rock-salt titanium mononitride in Fm-3m, He_i, in the lowest-energy configuration along its migration path by RPBE (remark: not checked against measurements) → relaxation volume 6.7 Å³
the gas-phase reaction GaMe2(vinyl) → GaHMe2 + C2H2 by CCSD(T)//PBE0-D3(BJ) (remark: not checked against measurements) → single-step barrier height in enthalpy at 298 K 214.1 kJ/mol
gaseous PtI2⁺, doublet, cation of: platinum diiodide by ωB97M-V//ωB97X-D3(BJ) (remark: the ion may have a lower form) → ΔE_elec (quartet − doublet) 0.18 eV
molybdenum phosphide (MoP) in P-6m2, suspended 1.21 nm diameter [2-1-10]-oriented nanowire, wire stoichiometry Mo13P13, 26 atoms in the 1D unit cell by PBEsol on rescaled r2SCAN geometries (remark: this method missed its lab check on elements' work functions) → electron work function 4.51 eV
polar orthorhombic HfO2 (space group 29) with cation-site Mg at 3.12% and compensating O vacancies on 1.56% of the O sublattice, zero stress, one Hf31MgO63 special quasirandom structure (SQS) by hybrid DFT (HSE06) (remark: not checked against measurements) → a-axis length 5.238 Å, b-axis length 5.032 Å, c 5.072 Å
low-cristobalite SiO2(101) carrying 4.9 single (Q³) SiOH groups per 100 Å², reaction O-H* + SiH3(NSi2H6) → O-SiH2(NSi2H6)* + H2 (first ligand exchange), 1.63 nm² supercell by rev-vdW-DF2//r2SCAN+rVV10 (remark: not checked against measurements) → adsorption energy E_ads of the reactant (negative = exothermic) -0.52 eV, E(separated products) − E(separated reactants) -1.39 eV, pre-desorption reaction energy E_rxn (vs. separated reactants) -1.22 eV
fcc Cu(100) under a thin melt-quenched Cu2O layer, layer of 38 atoms per nm², mean of 2 samples, 102 Å² surface cell by DFT (r2SCAN) (remark: a learned potential made the layer) → mean Cu–Cu bond distance between adsorbed atoms and the substrate 2.62 Å, mean length of the Cu–O bonds joining the added atoms to the substrate 2.05 Å
gaseous In(acac)⁻, doublet, anion of: (acetylacetonato)indium by ωB97X-D3(BJ) (remark: the ion is at best metastable) → In–O distance (center to ligand) 2.130 Å, angle subtended at In by two O atoms 90 deg